Simulation summary

Q: What does r2SCAN+rVV10 give for DyN3O9 [P21/c]?
A: The hole eff. mass (c direction) is 8.1 m_0, the effective mass of holes in the b direction is 12 m_0 and the hole effective mass along a* is 35 m_0.